Computed values

Compound & Symmetry & Functional & Remark & Result \\
\hline
CuRhZrSi$_2$ & #119 & PET-MAD-S 1.6 (machine-learned potential) & - & isotropic shear modulus μ (Hill approximation) 67.92 GPa; Hill-averaged Young's modulus 180.1 GPa; c$_{11}$ 226.8 GPa; c$_{12}$ 140.5 GPa; c$_{13}$ 134.9 GPa; c$_{33}$ 280.1 GPa \\
AgIrGe$_2$ & #31 & MACE-MPA-0 (machine-learned potential) & - & isotropic shear modulus μ (Hill approximation) 37.66 GPa; Hill-averaged Young's modulus 102.1 GPa; ν$_H$ 0.355; longitudinal acoustic velocity (polycrystalline average) 3.943 km s⁻¹; transverse sound velocity v$_t$ of the polycrystalline aggregate 1.868 km s⁻¹; elastic-constant Debye temperature T$_D$ 242.7 K \\
RhLaSr$_2$ & #160 & PET-OMAD-S (machine-learned potential) & - & isotropic shear modulus μ (Hill approximation) 8.02 GPa; Hill-averaged Young's modulus 20.44 GPa; c$_{11}$ 34.29 GPa; c$_{12}$ 7.95 GPa; c$_{13}$ 4.12 GPa; c$_{33}$ 34.43 GPa \\
ZnTl$_2$SiTe$_4$ & #121 & DFT (PBEsol) & - & isotropic shear modulus μ (Hill approximation) 15.14 GPa; Hill-averaged Young's modulus 38.63 GPa; c$_{11}$ 41.15 GPa; c$_{12}$ 20.47 GPa; c$_{13}$ 18.19 GPa \\
TlAsTe$_2$ & #166 & r2SCAN meta-GGA & - & isotropic shear modulus μ (Hill approximation) 22.12 GPa; Hill-averaged Young's modulus 55.23 GPa; c$_{11}$ 75.80 GPa; c$_{12}$ 17.12 GPa; c$_{13}$ 25.79 GPa; c$_{33}$ 45.74 GPa \\
ReMn$_3$O$_6$ & #14 & PET-OMat-S (machine-learned potential) & not the ground state & isotropic shear modulus μ (Hill approximation) 50.02 GPa; Hill-averaged Young's modulus 133.1 GPa; ν$_H$ 0.330; longitudinal acoustic velocity (polycrystalline average) 5.521 km s⁻¹; transverse sound velocity v$_t$ of the polycrystalline aggregate 2.779 km s⁻¹; elastic-constant Debye temperature T$_D$ 411.5 K \\
ZrHfAsP & #160 & PET-OMat-S (machine-learned potential) & - & isotropic shear modulus μ (Hill approximation) 74.36 GPa; Hill-averaged Young's modulus 187.3 GPa; c$_{11}$ 208.0 GPa; c$_{12}$ 66.11 GPa; c$_{13}$ 105.3 GPa; c$_{33}$ 204.9 GPa \\
ordered Ta$_{0.8}$Nb$_{0.2}$Ir & #123 & PET-OMat-S (machine-learned potential) & - & isotropic shear modulus μ (Hill approximation) 97.30 GPa; Hill-averaged Young's modulus 259.2 GPa; c$_{11}$ 402.9 GPa; c$_{12}$ 158.8 GPa; c$_{13}$ 190.1 GPa; c$_{33}$ 432.7 GPa \\